First-principles data

crystal	symmetry	method	net magnetic moment μ [μB/atom]
SnGeP₄	No. 62	r²SCANh	0.00
Lu2FeCF2	Immm	r²SCAN+rVV10	0.00
GaC₂N₃	No. 63	optB86b-vdW	0.00
elpasolite CoKCs₂F₆	-	r²SCAN+rVV10	0.00
HgPd₃KSe₂	No. 166	DFT (r2SCAN)	0.00
tantalum oxydichloride	No. 12	r²SCAN+rVV10	0.00
Al₇Ag₂Y₃	No. 166	DFT (r2SCAN)	0.00
GaInSrTe₄	No. 23	hybrid DFT (HSE06)	0.00
CaNCl	C2/m	DFT (r2SCAN)	0.00
CsPbF3	Amm2	r²SCAN+rVV10	0.00
TlAuK₆Se₃	No. 186	r²SCAN+rVV10	0.00
HfK₂As₂O₆	No. 166	DFT (r2SCAN)	0.00